First-principles data

Task: estimate the HSE06 result for PbRuTeO6 in P312.
Answer: net spin moment 0.2 μB/atom

Q: What does PBEsol give for the point defect Va_{V}⁰ (next to 1 Ti and 13 V) in intermetallic TiV₇ in R3̄m (32-atom cell, Ti-rich growth conditions)?
A: The formation enthalpy is 2.2 eV.

Q: What does HSE12s give for the (101̄0) surface of Sc₃PtZn₃Si₂ (scandium platinum zinc silicide) in P6̄2m (film thickness 11.3 Å)?
A: The DOS within ~0.2 eV of EF is 0.278 states/eV per atom.

Task: estimate the N12 result for the (100) surface of intermetallic La₂Zn₂In in P4/mbm (film thickness 10.8 Å).
Answer: work function 2.4 eV

Task: estimate the HSE06 result for scheelite scandium vanadate.
Answer: a-axis length 4.837 Å, c lattice constant 10.65 Å, ρ 4.264 g/cm^3, avg. NN distance rNN 1.792 Å and min. internuclear distance 1.713 Å
As measured, ScVO4 (I41/amd) has a density of 3600 kg/m³.

Task: estimate the r2SCAN+SOC result for the point defect V_{As}⁰ (site 1 of 2) in ordered YAs₀.₇₅Sb₀.₂₅ in Cmmm (calculated in a cell of 32 atoms).
Answer: DOS within ~0.4 eV of EF 0.163 states/eV per atom

Q: What does sX-LDA give for the (10-10) surface of SrCa2O3 in P-3m1 (6.0 Å film)?
A: The calculated band gap Eg is 1.5 eV.

Q: What does optB86b-vdW give for the point defect V_{Ru}⁰ in ScRu₂P₂ (scandium ruthenium phosphide) in I4/mmm (25-atom cell, μi = μi(pure element)) (remark: doubtful: it includes the strain energy of another functional's geometry)?
A: The formation enthalpy is 1.4 eV.